DFT results

At the hybrid DFT (HSE06) level, RbNaLiBi [R3m] shows a calculated energy gap of 0.23 eV.

According to DFT (r2SCAN), La2AuIn2 [C2/m] has an imaginary part of the dielectric constant due to interband transitions at 3 eV of 8.4 and an imaginary part of the dielectric constant due to interband transitions at 5 eV of 7.5.